formula, symmetry, method, electric field gradient Vzz at Co [×10²¹ V/m²], Co quadrupolar asymmetry parameter ηQ, abs(CQ) for Co [MHz], Co NQR frequency ν_NQR (highest line) [MHz], electric field gradient Vzz at Sn [×10²¹ V/m²], Sn quadrupolar asymmetry parameter ηQ
intermetallic Zr4Co2In3Sn2, "P2/m, no. 10", r2SCAN meta-GGA, -5.39, 0.84, 54.7, 10.8, -12.7, 0.49